Simulation summary

RbYbPt₅ (space group No. 123) by r²SCAN -> magnetization M 0.11 μ_B/atom
GaAl₃N₄ (space group No. 31) by HSE06 -> magnetization M 0.00 μ_B/atom
CsO2 (space group Fmmm) by r2SCAN+U -> magnetization M 0.00 μ_B/atom
KMn₂CrO₆ (space group No. 63) by r2SCAN+U (remark: the magnetic order is undecided) -> magnetization M 0.90 μ_B/atom